When the aqueous reaction SiF3(GeH3) + H2O2 → SiF3(OGeH3) + H2O (undissociated molecules at 1 mol/L in pure water, no explicit solvent) is calculated with ωB97M-V/C-PCM//B3LYP-D4 (remark: checked against only a few measurements), the Δ_rG(25 °C) is -467.4 kJ/mol.

We ran PBE0-D3(BJ)/SMD//B3LYP-D4 on the reaction of H2O with SiF(OH)(OSiH3)2 in water to give SiH3(OH) and SiF(OH)2(OSiH3) (1 M in pure H2O, no dissociation, no explicit solvent waters) (remark: checked against only a few measurements) and found that its Δ_rG(25 °C) is 5.2 kJ/mol.